Computed values

When C_O in zincite (zinc(II) oxide) (charge 0, spin 1, about C1 symmetry, nucleus: Zn with 3 O at 1.95 to 1.99 Å and 1 C at 2.04 Å, 2.04 Å from the atom with the most spin) is calculated with hybrid DFT (HSE06) (remark: the isotropic part lacks core polarization), the ⁶⁷Zn principal hyperfine coupling constant (smallest in magnitude) is 24.2 MHz, the intermediate-magnitude principal value of the ⁶⁷Zn hyperfine tensor is 25.6 MHz and the zinc-67 hyperfine interaction along the principal axis of strongest coupling is 42.5 MHz.
We ran hybrid DFT (HSE06) on the N_O-Zn_Ga associate in InGaZnO₄ (indium gallium zinc oxide) (space group P2/m) (Ga and Zn ordered in rows, charge +1, spin 1/2, on the O site with 2 Ga and 2 Zn at a mean 1.99 Å, about Cs symmetry, nucleus: Zn with 4 O at 1.98 to 2.20 Å and 1 N at 2.20 Å, 2.2 Å from the atom with the most spin, mean of 2 alike) (remark: this charge is never the stable one; the isotropic part lacks core polarization) and found that its ⁶⁷Zn principal hyperfine coupling constant (smallest in magnitude) is 7.56 MHz, its intermediate-magnitude principal value of the ⁶⁷Zn hyperfine tensor is 8.77 MHz and its zinc-67 hyperfine interaction along the principal axis of strongest coupling is 19.3 MHz.